Formula & Space group & System & Method & Remark & Result \\
\hline
barylite-1O (BaBe2Si2O7) & - & at 300 K & DFT-r2SCAN & - & cubic force at classical thermal amplitudes (% of harmonic) 13; percentage contribution of four-phonon processes to the scattering of heat-carrying phonons 5; coherences' conductivity κC as a percentage of total lattice thermal conductivity 6 \\
larnite (Ca2SiO4) & - & - & DFT-r2SCAN & - & position of the strongest infrared absorption band 900 cm⁻¹; intensity of the strongest infrared line 718 km/mol; infrared intensity sum 4677 km/mol; wavenumber of the highest-lying longitudinal polar phonon 1059 cm⁻¹ \\
HgVO3 & P-1 & - & r2SCAN+rVV10 & - & minimum vanadium–oxygen bond distance d_min 1.60 Å; minimum mercury–oxygen bond distance d_min 2.12 Å \\
orthorhombic CaYCuSeS2 & Cmcm, no. 63 & hole-type charge carriers & HSE06+SOC & - & Seebeck coefficient at 900 K and a carrier concentration of 1e+18 cm⁻³ 710 μV/K; Seebeck coefficient at 900 K and a carrier concentration of 1e+19 cm⁻³ 512 μV/K; Seebeck coefficient at 900 K and a carrier concentration of 1e+20 cm⁻³ 316 μV/K; Seebeck coefficient at 900 K and a carrier concentration of 1e+21 cm⁻³ 133 μV/K \\
Tl2Te3 & C2/c & - & HSE06+SOC & - & intrinsic conductivity per unit relaxation time (σ/τ) at T = 600 K 0.0099 ×10¹⁸ per Ω m s; intrinsic conductivity per unit relaxation time (σ/τ) at T = 900 K 0.19 ×10¹⁸ per Ω m s \\
orthorhombic Ti3CAs & Cmcm, no. 63 & - & DFT-r2SCAN & - & ħω_ph at 50% of cumulative ρ(77 K) 23 meV \\
monoclinic La2MnVO6 & P2_1/c, no. 14 & - & r2SCAN+U & without LO-TO splitting & top zone-centre optical mode 619 cm⁻¹ \\
cubic MoF3 & Pm-3m, no. 221 & - & r2SCAN+U and HSE06 & - & total (electronic + ionic) dielectric constant 4.4 \\
Ti5O9 & P1 & - & r2SCAN+U & without LO-TO splitting & top zone-centre optical mode 773 cm⁻¹ \\
orthorhombic Rb2Be2Si2O7 & Pnn2, no. 34 & hole-type charge carriers & r2SCAN+SOC & - & Seebeck coefficient at 900 K and a carrier concentration of 1e+18 cm⁻³ 816 μV/K; Seebeck coefficient at 900 K and a carrier concentration of 1e+19 cm⁻³ 618 μV/K; Seebeck coefficient at 900 K and a carrier concentration of 1e+20 cm⁻³ 420 μV/K; Seebeck coefficient at 900 K and a carrier concentration of 1e+21 cm⁻³ 227 μV/K \\
Cs2SnI4Br2 & C2/m & - & r2SCAN+rVV10 & - & ΔEf -1.20 eV atom⁻¹ \\
GdTi2O5 & Pbam & - & r2SCAN+U & - & cv at 298 K 0.458 J/(g K) \\
rhombohedral Cd4ZnS5 & R3m, no. 160 & - & r2SCAN+SOC & - & intrinsic conductivity per unit relaxation time (σ/τ) at T = 900 K 0.00029 ×10¹⁸ per Ω m s \\
BaPd2S4 & P21/m & - & DFT-r2SCAN & - & relative change in cell parameter a (%) for a relative volume change of 1% 0.23; Δb/b (%) per 1% ΔV/V 0.29; percent change in lattice parameter c per 1% change in volume 0.37 \\
hexagonal WMoTe2Se2 & P-6m2, no. 187 & at 300 K & r2SCAN+rVV10 & - & median heat-carrier speed in the most thermally conductive direction 2.1 km/s; median phonon lifetime (heat-carrying modes, κ_max direction) 37 ps \\
Zn2GeF6 & P-31m & holes & r2SCAN+SOC & - & Seebeck coefficient at 600 K and a carrier concentration of 1e+18 cm⁻³ 674 μV/K; Seebeck coefficient at 600 K and a carrier concentration of 1e+19 cm⁻³ 476 μV/K; Seebeck coefficient at 600 K and a carrier concentration of 1e+20 cm⁻³ 282 μV/K; Seebeck coefficient at 600 K and a carrier concentration of 1e+21 cm⁻³ 121 μV/K \\